DFT results

SiO2 (No. 141), (100) surface plane, 3.5 Å film by PBE0@PBE -> theoretical band-gap energy 7.60 eV [experiment: bulk SiO2 (amorphous, fused silica): band gap 8.9 eV]
Sn2GeSi (No. 160), (11-20) surface plane, 4.3 Å film, hydrogen-capped by PBE -> conduction band minimum below the vacuum level 3.18 eV
BiSbTe3 (No. 160), atomically thin sheet, 2 layers by PBE+D3(BJ) -> harmonic mean of the directional hole effective masses 0.229 m₀
RhRu11 (No. 38), neutral Ru-site vacancy (V(Ru)) (site 7 of 8), 36-atom cell by PBEsol -> electronic density of states near the Fermi level (within about 0.4 eV) 0.875 states/eV per atom
Si2GeN4 (No. 11) by rSCAN (remark: doubtful: it includes the strain energy of another functional's geometry) -> formation energy -0.94 eV atom⁻¹
SnGeSeTe (No. 6), atomically thin sheet, 1 layer by PBE (remark: doubtful) -> E_vac − E_VBM 4.01 eV
Mo3Ru3Co (R3m), (11-20) surface, 4.0 Å film by PBEsol -> surface energy γ 2.82 J/m^2
Si4GeC3 (No. 215), neutral Ge self-interstitial (Ge(i)), 32-atom cell, from the pure elements by LAK (remark: doubtful: it includes the strain energy of another functional's geometry) -> formation energy E_f 4.03 eV